Compound & Space group & Case & Method & Remark & Theoretical E$_{g}$,surf [eV] \\
\hline
BaB$_{2}$S$_{4}$(0001) slab & No. 167 & top layer Ba, then 3 S & r²SCAN+rVV10 & - & 2.58 \\
Ni2W(CN)8(1 0 1) & I4/mcm, no. 140 & C termination above C (out of CN), N (out of CN) and N & r2SCAN & - & 0.00 \\
Zn$_{3}$GeF$_{8}$(010) slab & No. 8 & top layer Zn$_{3}$GeF$_{8}$, then Zn$_{3}$GeF$_{8}$ & r2SCAN & - & 4.36 \\
CoInTiS$_{3}$(10-2) slab & No. 11 & top layer S (out of TiS), then Ti (out of TiS) and InS & r2SCAN & - & 0.55 \\
KErTe$_{2}$(10-11) slab & No. 166 & top layer half a plane of K, then Te & r²SCAN+rVV10 & 4f levels left out & 1.58 \\
BaBiBS$_{4}$(001) slab & No. 12 & top layer 2 S, then B & r2SCAN & - & 2.34 \\
Nb2O3 & R-3 & (01-12) surface, ending in NbO (out of NbO2) over O (out of NbO2) and NbO & r2SCAN & - & 0.10 \\
germanous oxide(010) slab & No. 29 & top layer Ge, then O & r²SCAN+rVV10 & - & 2.18 \\
NZP-type calcium titanium phosphate(0001) slab & - & top layer Ti, then 3 O & r2SCAN & - & 3.06 \\
ZnMn$_{3}$O$_{7}$(0001) slab & No. 148 & top layer Zn, then 7 O & r²SCAN+U & - & 2.06 \\
magnesium hexafluorostannate(10-14) slab & No. 148 & top layer half a plane of F, then half a plane of F and MgSnF$_{2}$ & r2SCAN & - & 4.51 \\
CuWO4 & P-1 & (001) surface, ending in half a plane of O over WO2 & r2SCAN & - & 0.96 \\
HgCd2Te2Se & Cmc21 & (100) surface, ending in Te over Cd & r²SCAN+rVV10 & - & 0.59 \\
calcium carbonate(10-1) slab & No. 2 & top layer 2 O, then C & r2SCAN & - & 5.02 \\
Rb2Cu2TiS4 & P42/mcm & (100) surface, ending in half a plane of Cu over Rb & r2SCAN & - & 1.34 \\
KAu(SO4)2 & C2/c & (010) surface, ending in 2 O over 2 O and 2 O & r2SCAN & - & 1.75 \\
ZnAl$_{4}$O$_{7}$(110) slab & No. 15 & top layer O, then Al & r2SCAN & - & 3.52 \\
BiRhS(210) slab & No. 198 & top layer Rh, then Bi$_{2}$S$_{2}$ & r2SCAN & - & 0.00 \\
La2TeS2 & P-3m1 & (10-10) surface, ending in half a plane of Te over LaS & r²SCAN+rVV10 & - & 2.12 \\
anglesite (plumbous sulfate) & No. 62 & (001) surface, top layer O, then O and Pb & r2SCAN & - & 4.53 \\
SrSnSiS$_{4}$(011) slab & No. 11 & top layer SnS$_{2}$, then SrS & r2SCAN & - & 2.31 \\
Ruddlesden-Popper Ba$_{2}$ZrS$_{4}$(110) slab & - & top layer half a plane of S, then Ba$_{2}$ZrS$_{2}$ & r²SCAN+rVV10 & - & 0.89 \\
2H-copper(I) chromite(11-20) slab & - & top layer CuCrO$_{2}$, then CuCrO$_{2}$ & r²SCAN+U & - & 1.38 \\
MgSiAsP(010) slab & No. 9 & top layer P, then Si & r2SCAN & - & 1.28 \\